Calculated properties

Calculations on K2WMo2O10 (P212121) with r2SCAN+U+rVV10 yield a volume per atom of 14.5 A^3/atom.
With r2SCAN meta-GGA, we obtain for Sc3TiC2 (R-3m) a magnetic moment per atom of 0.00 μB/atom.